Simulation summary

tetragonal LiAlI4 (space group No. 82) by PBEsol -> calculated Eg^dir 3.671 eV
monoclinic Ag2Ga2GeO6 (space group No. 12), at 9 gigapascals by AM05 -> calculated Eg^dir 1.234 eV
SnBi2Te4 (space group R-3m) by SCAN+rVV10 -> calculated Eg^dir 0.364 eV
monoclinic BiSbSTeSe (space group No. 8), (100)-plane biaxial strain: +2%, cell clamped out of plane by B1WC -> calculated Eg^dir 0.774 eV